First-principles data

LAK on r2SCAN geometries gives an O atom (bonded to 2 Ga and 1 Zn; 2.76 Å from the defect) at an O vacancy (charge 0; the missing O was bonded to 1 Ga and 3 Zn; nearest metals Ga at 1.6 Å, Zn at 1.8 Å, Zn at 1.8 Å, Zn at 3.1 Å and Ga at 3.4 Å) in amorphous InGaZnO<sub>4</sub> cooled from the melt at 3 K/ps (remark: such values missed their lab check; a learned potential made the glass) a C_Q(¹⁷O) of 4.70 MHz.